Computed values

compound	system	functional	remark	result
amorphous InGaZnO4 of low density (5.53 g/cm³)	Ga atom (bonded to 4 O; 3.08 Å from the defect) at interstitial H (charge -1; as H on metal; nearest metals Zn at 1.7 Å, Ga at 1.8 Å, Zn at 2.2 Å, Ga at 2.9 Å and Ga at 3.1 Å)	r2SCAN	such values missed their lab check; a learned potential made the glass; usually not the lowest form at this charge	nuclear quadrupole coupling constant C_Q of ⁷¹Ga 18.3 MHz; asymmetry parameter of the nuclear quadrupole interaction 0.40
non-crystalline Ga2O3	Ga atom (bonded to 4 O; 2.56 Å from the defect) at interstitial H (charge -1; as H on metal; nearest metals Ga at 1.6 Å, Ga at 2.3 Å, Ga at 2.6 Å, Ga at 2.7 Å and Ga at 3.1 Å)	LAK on r2SCAN geometries	such values missed their lab check; a learned potential made the glass; usually not the lowest form at this charge; includes a lasting rearrangement of the glass	nuclear quadrupole coupling constant C_Q of ⁷¹Ga -7.3 MHz